Computed values

When Ca-doped m-HfO2 (P21/c), 3.12 cat% Ca, with 1.56% compensating O vacancies (clamped to the polar phase's (001) plane at +3% biaxial strain, in its own lowest orientation, one quasi-random Hf31CaO63 cell) is calculated with r²SCAN (remark: not checked against measurements), the mean static permittivity (at fixed strain) is 18.0, the static permittivity normal to the film (at fixed strain, with its long axis in the film's plane and its twofold axis in the film's plane) is 19.6, the mean optical permittivity is 4.47, the lowest principal static permittivity (at fixed strain) is 15.5, the middle principal static permittivity (at fixed strain) is 18.9 and the highest principal static permittivity (at fixed strain) is 19.7.
We ran r²SCAN on an O atom (bonded to 1 Ga and 2 Zn; to 1 In, 1 Ga and 2 Zn without the defect; 3.36 Å from the defect) at an O vacancy (charge +2; the missing O was bonded to 1 In, 1 Ga and 1 Zn; nearest metals In at 2.2 Å, Ga at 2.4 Å, Zn at 2.7 Å, Zn at 2.8 Å and In at 3.2 Å) in amorphous InGaZnO4 (a-InGaZnO4) (remark: not checked against measurements; a learned potential made the glass; without the cell's charged background, about 0.2 eV higher per unit of positive charge; with the core hole its sign may differ) and found that its initial-state O 1s binding-energy shift (relative to its element's mean in the defect-free film) is -0.36 eV and its initial-state O 1s binding-energy shift (relative to the same atom without the defect) is -0.23 eV.
We ran HSE06-D3(BJ)//r²SCAN+rVV10 on the etch step (*N)SiF3 + HF(g) → *NH + SiF4(g) (HF breaking the last Si-N back bond; once the site has reacted with 2 HF; the site also has a dative bond to *NH2) on NH2/NH-terminated a-Si3N4 (4.3 NH2 nm⁻², 4.3 NH nm⁻²) (at the Si that starts bonded to F at 1.61, F at 1.61, F at 1.63, N at 1.73 and N at 2.15 Å, whose 1.73 Å bond breaks, 1.16 nm² cell) (remark: one patch of a glass that a learned potential made; one site of one small amorphous model; the surface is metastable, as it has a lower form) and found that its computed gap of the thin slab with its surface states (before the step) is 4.64 eV, its highest occupied level of the slab (before the step, relative to vacuum) is -5.59 eV and its lowest unoccupied level of the slab (before the step, relative to vacuum) is -0.95 eV.
We ran B2GP-PLYP-D3(BJ)//ωB97X-D3(BJ) on the gas-phase dissociative electron attachment e⁻ + AlCl2(NHMe) → AlCl2 + NHMe⁻ (remark: not checked against measurements) and found that its thermochemical threshold energy at 0 K is 3.89 eV.
When diffusion of iridium-site vanadium via iridium vacancies in fcc iridium (path: the lowest for long-range travel) is calculated with r²SCAN (remark: a rival form or path lies close; the same calculation in PBEsol missed its lab check), the lowest principal value of the saddle's elastic dipole less the ground state's orientation average (positive if it expands the crystal) is -0.3 eV, the middle principal value of the saddle's elastic dipole less the ground state's orientation average (positive if it expands the crystal) is 5.6 eV and the highest principal value of the saddle's elastic dipole less the ground state's orientation average (positive if it expands the crystal) is 17.5 eV.
When the reaction MoCp2H2 → MoH(C5H5)2* + H* (MoCp2H2 = bis(cyclopentadienyl)dihydridomolybdenum) on clean (0001) surface of cobalt (0.84 nm² cell, gas at 10 Pa) is calculated with transition-state theory on rev-vdW-DF2//r²SCAN+rVV10 (remark: this method missed its lab check on sticking probabilities), the log10 of the reverse rate constant in s⁻¹ (250 °C) is 9.6 and the log10 of the reaction probability per collision (250 °C) is 0.0.
We ran transition-state theory on r²SCAN+rVV10 on the reaction Si-O + NH3 → Si-NH2 + H-O of one molecule with one Si-O bond in non-crystalline Al2SiO5 (at one 1.61 Å bond picked as typical, with the attacked Si bonded to 4 O, and the leaving O to 1 Si and 1 Al at an angle of 150° to the bond) (remark: not checked against measurements; a learned potential made the glass; other bonds change too; the search is unsure in glasses with a metal; the highest of 2 saddles; the attacked bond doesn't fully break; a higher saddle may lie on the way; no tunnelling or back reaction) and found that its log10 of the rate per bond in s⁻¹ (in equilibrium with the gas at 1 bar, 400 °C) is -15.0 and its log10 of the rate per bond in s⁻¹ (in equilibrium with the gas at 1 bar, 900 °C) is -6.7.
We ran HSE06 on r²SCAN geometries on a Ga atom (bonded to 6 O; to 5 O without the defect; 2.96 Å from the defect) at interstitial H (charge +1; as a hydroxyl; nearest metals In at 2.6 Å, Ga at 2.8 Å, In at 2.8 Å, Ga at 3.0 Å and Ga at 3.0 Å) in In-Ga-O in the amorphous phase (In:Ga at. ratio 1:1) (remark: such values missed their lab check; a learned potential made the glass) and found that its quadrupole coupling C_Q of ⁷¹Ga is -7.2 MHz.